Simulation summary

AlO3V (R-3, #148), start: r²SCAN / spin-polarised G0W0 from r²SCAN (with r²SCAN+U's spin-orbit coupling added) / fundamental gap from one-shot GW on top of r2SCAN with SOC included 2.04 eV / conduction band edge spin splitting (r2SCAN+G0W0 with SOC) 0.00 eV / position of the lowest empty d state relative to the CBM from r²SCAN-based G₀W₀ with spin-orbit coupling 0.00 eV